First-principles data

We ran PBE0-D3(BJ) on the gas-phase reaction TaCl4(OCH2CF3) → TaCl4 + OCH2CF3 and found that its initial-state Ta-O bond length for the ligand that is lost is 1.866 Å, its sum of Wiberg-Mayer bond orders to the leaving ligand is 1.04, its relaxed bond stiffness (inverse compliance) of the bond being cleaved is 413 N/m, its q_Bader(LG), reactant (LG = leaving group) is -0.53 e and its vertical electronic dissociation energy (unrelaxed fragments) is 467 kJ mol⁻¹.
When the gas-phase reaction TaCl4(OtBu) → TaCl4 + OtBu is calculated with PBE0-D3(BJ), the initial-state Ta-O bond length for the ligand that is lost is 1.794 Å, the sum of Wiberg-Mayer bond orders to the leaving ligand is 1.28, the relaxed bond stiffness (inverse compliance) of the bond being cleaved is 541 N/m, the q_Bader(LG), reactant (LG = leaving group) is -0.41 e and the vertical electronic dissociation energy (unrelaxed fragments) is 519 kJ mol⁻¹.
We ran PBE0-D3(BJ) on the gas-phase reaction Ta(OH)4 → Ta(OH)3 + OH and found that its initial-state Ta-O bond length for the ligand that is lost is 1.904 Å, its sum of Wiberg-Mayer bond orders to the leaving ligand is 0.98, its relaxed bond stiffness (inverse compliance) of the bond being cleaved is 349 N/m, its q_Bader(LG), reactant (LG = leaving group) is -0.63 e and its vertical electronic dissociation energy (unrelaxed fragments) is 524 kJ mol⁻¹.
We ran PBE0-D3(BJ) on the gas-phase reaction TaCl4(OMe) → TaCl4 + OMe and found that its initial-state Ta-O bond length for the ligand that is lost is 1.842 Å, its sum of Wiberg-Mayer bond orders to the leaving ligand is 1.13, its relaxed bond stiffness (inverse compliance) of the bond being cleaved is 469 N/m, its q_Bader(LG), reactant (LG = leaving group) is -0.47 e and its vertical electronic dissociation energy (unrelaxed fragments) is 477 kJ mol⁻¹.